An O atom (bonded to 3 In and 1 Zn; 3.17 Å from the defect) at an O vacancy holding two H (charge 0; as two H on metals; the missing O was bonded to 3 In and 1 Zn; nearest metals In at 2.1 Å, Zn at 2.1 Å, In at 2.2 Å, In at 2.6 Å and Zn at 2.9 Å) in amorphous indium-zinc oxide (1:3 In:Zn) was studied in HSE06 on r2SCAN geometries (remark: such values missed their lab check; a learned potential made the glass), where its quadrupole coupling C_Q of ¹⁷O equals -1.70 MHz. Within r2SCAN with semicore states, an O atom (bonded to 3 In and 1 Zn at 2.02 to 2.30 Å) in InGaZnO4 in the amorphous phase (non-defective cell, melt-quench realization 3) (remark: such values missed their lab check; a learned potential made the glass) is found to have a quadrupole coupling C_Q of ¹⁷O of 2.25 MHz.